Calculated properties

Compound, Space group, Theory, Result
La₃OsIr₂In₃, "P6̄2m, No. 189", r²SCAN, bulk elastic modulus 101 GPa
TlBi4Sb3I22, P-1, r²SCAN, net magnetic moment μ 0.00 μ_B/atom